Formula; Symmetry; System; Method; Remark; Result
Mn1 Na2 Se4 Si1; P-4; -; TASK; -; largest atomic spin magnetic moment 4.476 μB
Ti4Ir3; R-3; -; HSE06; doubtful: it includes the strain energy of another functional's geometry; E_f -0.90 eV/atom
Al1 Ga1 Mg6 Pd2; Pmm2; +0.5% uniaxial strain along [010]; LAK; -; electronic density of states near the Fermi level (within about 0.2 eV) 0.333 states/eV per atom
Ca2 Cl2 O1 S1; C2; -; r2SCAN+D3(BJ); -; cell volume per atom 22.3 A^3/atom
Ca2 Hf2 Ni11 Pd1; I4/mmm; -; SevenNet-0 (machine-learned potential); -; "elastic modulus C44 72.69 GPa; Poisson's ratio (Hill) 0.334; polycrystalline longitudinal elastic wave velocity v_l 4.956 km s⁻¹; polycrystalline transverse sound velocity 2.477 km s⁻¹; Debye characteristic temperature from elastic data 345.0 K"
Mg3Y3Hg3TlIn2; Imm2; +0.75% shear strain between [010] and [001]; r²SCAN; -; "electronic density of states near the Fermi level (within about 0.4 eV) 0.307 states/eV per atom; E(ε) − E(0) 0.084 meV/atom; shear stress 0.160 GPa"
Ag5 La2 Zn3; C2; -; r²SCAN; -; electronic density of states near the Fermi level (within about 0.2 eV) 0.598 states/eV per atom
Ca2 Cd1 Sn1; Fm-3m; -; PBEsol; -; "optical reflectance for 589 nm light 54.30 %; n at 589 nm 2.463; optical extinction coefficient at a wavelength of 589 nm 3.093; n at 193 nm 0.678; optical extinction coefficient at a wavelength of 193 nm 1.429"